{"formula": "low-density non-crystalline InGaZnO4 (mass density 5.24 g/cm³)", "case": "O atom (bonded to 3 Ga at 1.85 to 1.92 Å), pristine, quenched model 2", "xc": "HSE06 on r²SCAN geometries", "remark": "such values missed their lab check; a learned potential made the glass", "quadrupole coupling C_Q of ¹⁷O [MHz]": 6.10}